Simulation summary

* clean Co(0001), surface Co atom (bonded to 9 Co, and to Al of the adsorbate; 0.2 Å above the adsorbate-free surface's top heavy atom; one of 2 alike) beside the adsorbed product of the step AlHMe2 → AlMe2* + H*, at a coverage of 1.19/nm²: r2SCAN+rVV10 (remark: the product may have lower forms) shortest bond length Co-Co 2.47 Å, longest bond length Co-Co 2.52 Å, bond length Co-Al (to the adsorbate) 2.48 Å